Simulation summary

When Ag2HgSnSeS3 (space group Cm) is calculated with HSE06, the calculated minimum direct band gap is 0.80 eV and the calculated band gap including spin-orbit coupling is 0.80 eV.